Calculated properties

We ran r2SCAN+rVV10 on the silicon (111) surface, fully hydrogen-terminated with one H per top Si atom, after adsorbing 5.2 HF per nm² (1.15 nm² slab cell) (remark: a rebuilt layer, which a real surface needn't reach; this method missed its lab check on level shifts) and found that its E_v of the slab relative to E_vac is -5.79 eV and its LUMO level of the slab relative to vacuum is -4.34 eV.
When the etch step (*O)3SiF + HF(g) + HF(g) → (*O)2SiF2 + *OH + HF(g) (HF breaking the Si-O back bond, with a second HF as the proton's relay) on SiO2 (amorphous, free surface OH: 1.4 nm⁻²) (1.45 nm² slab cell, reaction at the Si with starting bonds of 1.58 Å to F and 1.63, 1.63 and 1.65 Å to O, of which the 1.65 Å one is cleaved) is calculated with r2SCAN+rVV10 (remark: one patch of a glass that a learned potential made; one site of one small amorphous model; the surface is metastable, as it has a lower form), the slab valence band maximum (VBM) including surface states, relative to vacuum, before reaction is -8.04 eV and the lowest unoccupied level of the slab relative to the vacuum level before reaction is -2.22 eV.